Cu3Au4Ga2 (space group C2/m) was studied in r²SCAN, where its electrons per atom (filled shells, Ga 4p) equals 2.6 and its band centre from the Fermi level (filled shells, Ga 4p) equals -4.32 eV.

Zr4IrPd (space group P4/mcc) was studied in r²SCAN, where its electrons per atom (filled shells, Zr 4d) equals 3.0, its band centre from the Fermi level (filled shells, Zr 4d) equals -1.69 eV, its electrons per atom (filled shells, Ir 5d) equals 7.9, its band centre from the Fermi level (filled shells, Ir 5d) equals -3.44 eV, its electrons per atom (filled shells, Pd 4d) equals 9.2 and its band centre from the Fermi level (filled shells, Pd 4d) equals -3.91 eV.

Within r2SCAN+rVV10, C11H11Cl4N3OPd (space group P-1) is found to have an electrons per atom (filled shells, Pd 4d) of 8.8, a band centre from the valence band top (filled shells, Pd 4d) of -1.42 eV, an electrons per atom (filled shells, C 2p) of 2.5, a band centre from the valence band top (filled shells, C 2p) of -5.66 eV, an electrons per atom (filled shells, O 2p) of 4.6 and a band centre from the valence band top (filled shells, O 2p) of -3.70 eV.

Gd3CBr5 (space group P-1) was studied in r2SCAN+rVV10, where its electrons per atom (filled shells, Br 4p) equals 5.3 and its band centre from the valence band top (filled shells, Br 4p) equals -5.06 eV.

Mg14CoSn (space group P-6m2) was studied in r²SCAN, where its electrons per atom (filled shells, Co 3d) equals 7.9, its band centre from the Fermi level (filled shells, Co 3d) equals -2.07 eV, its electrons per atom (filled shells, Sn 5s) equals 1.9, its band centre from the Fermi level (filled shells, Sn 5s) equals -7.54 eV, its electrons per atom (filled shells, Sn 5p) equals 4.1 and its band centre from the Fermi level (filled shells, Sn 5p) equals -2.99 eV.

Within r²SCAN, Sc2FeRu3 (space group R-3m) is found to have an electrons per atom (filled shells, Sc 3d) of 1.8, a band centre from the Fermi level (filled shells, Sc 3d) of -2.04 eV, an electrons per atom (filled shells, Fe 3d) of 6.6, a band centre from the Fermi level (filled shells, Fe 3d) of -3.00 eV, an electrons per atom (filled shells, Ru 4d) of 7.4 and a band centre from the Fermi level (filled shells, Ru 4d) of -2.73 eV.

YRh2Zn (space group P4/mmm) was studied in r²SCAN, where its electrons per atom (filled shells, Y 4d) equals 2.3, its band centre from the Fermi level (filled shells, Y 4d) equals -2.61 eV, its electrons per atom (filled shells, Rh 4d) equals 8.6, its band centre from the Fermi level (filled shells, Rh 4d) equals -1.94 eV, its electrons per atom (filled shells, Zn 3d) equals 9.9 and its band centre from the Fermi level (filled shells, Zn 3d) equals -6.85 eV.

K2MgB4N4H20 (space group I41/a) was studied in r²SCAN, where its electrons per atom (filled shells, H 1s) equals 0.8 and its band centre from the valence band top (filled shells, H 1s) equals -3.15 eV.

Mn3WO6 (space group R3) was studied in r2SCAN+U, where its electrons per atom (filled shells, Mn 3d) equals 5.2, its band centre from the valence band top (filled shells, Mn 3d) equals -2.38 eV, its electrons per atom (filled shells, W 5d) equals 3.0, its band centre from the valence band top (filled shells, W 5d) equals -5.64 eV, its electrons per atom (filled shells, O 2p) equals 5.1 and its band centre from the valence band top (filled shells, O 2p) equals -3.90 eV.

C7H11NO3S (space group Cc) was studied in r2SCAN+rVV10, where its electrons per atom (filled shells, C 2p) equals 2.9, its band centre from the valence band top (filled shells, C 2p) equals -4.83 eV, its electrons per atom (filled shells, H 1s) equals 0.7, its band centre from the valence band top (filled shells, H 1s) equals -4.91 eV, its electrons per atom (filled shells, O 2p) equals 4.7 and its band centre from the valence band top (filled shells, O 2p) equals -3.35 eV.

Within r²SCAN, Sc8CoZn3 (space group P6_3mc) is found to have an electrons per atom (filled shells, Sc 3d) of 2.0, a band centre from the Fermi level (filled shells, Sc 3d) of -1.13 eV, an electrons per atom (filled shells, Co 3d) of 8.0, a band centre from the Fermi level (filled shells, Co 3d) of -1.69 eV, an electrons per atom (filled shells, Zn 3d) of 9.9 and a band centre from the Fermi level (filled shells, Zn 3d) of -7.00 eV.

Within r2SCAN+rVV10, Cs3CuTeS9 (space group Cmce) is found to have an electrons per atom (filled shells, Cs 5p) of 6.0, a band centre from the valence band top (filled shells, Cs 5p) of -8.47 eV, an electrons per atom (filled shells, Cu 3d) of 9.7, a band centre from the valence band top (filled shells, Cu 3d) of -1.67 eV, an electrons per atom (filled shells, Te 5s) of 1.7 and a band centre from the valence band top (filled shells, Te 5s) of -12.51 eV.

Within r2SCAN+rVV10, Ba6BiS2I3 (space group C2/m) is found to have an electrons per atom (filled shells, Ba 5p) of 6.0, a band centre from the Fermi level (filled shells, Ba 5p) of -14.91 eV, an electrons per atom (filled shells, Bi 6s) of 1.8, a band centre from the Fermi level (filled shells, Bi 6s) of -10.57 eV, an electrons per atom (filled shells, Bi 6p) of 5.0 and a band centre from the Fermi level (filled shells, Bi 6p) of -2.07 eV.

Within r²SCAN, SrCu4Al4 (space group I4/m) is found to have an electrons per atom (filled shells, Cu 3d) of 9.7, a band centre from the Fermi level (filled shells, Cu 3d) of -3.81 eV, an electrons per atom (filled shells, Al 3p) of 2.7 and a band centre from the Fermi level (filled shells, Al 3p) of -3.64 eV.

KPt2Te3 (space group R-3m) was studied in r2SCAN+rVV10, where its electrons per atom (filled shells, K 3p) equals 6.0, its band centre from the valence band top (filled shells, K 3p) equals -14.36 eV, its electrons per atom (filled shells, Pt 5d) equals 9.0, its band centre from the valence band top (filled shells, Pt 5d) equals -3.10 eV, its electrons per atom (filled shells, Te 5s) equals 1.8 and its band centre from the valence band top (filled shells, Te 5s) equals -11.51 eV.

Within r²SCAN, Ni2As3 (space group R-3c) is found to have an electrons per atom (filled shells, Ni 3d) of 8.8, a band centre from the Fermi level (filled shells, Ni 3d) of -2.75 eV, an electrons per atom (filled shells, As 4s) of 1.8, a band centre from the Fermi level (filled shells, As 4s) of -11.32 eV, an electrons per atom (filled shells, As 4p) of 3.5 and a band centre from the Fermi level (filled shells, As 4p) of -3.87 eV.